V2SiN2S2 [P-6m2], (11-20) surface, 6.0 Å film
functional: r²SCAN
mean nearest-neighbor separation: 1.952 Å
extent of the slab's atomic coordinates along the surface normal: 6.368 Å
shortest interatomic contact: 1.633 Å

RbScO2 [I-42d], (110) surface, 6.3 Å film
functional: HSE
mean nearest-neighbor separation: 2.156 Å
extent of the slab's atomic coordinates along the surface normal: 4.880 Å
shortest interatomic contact: 1.831 Å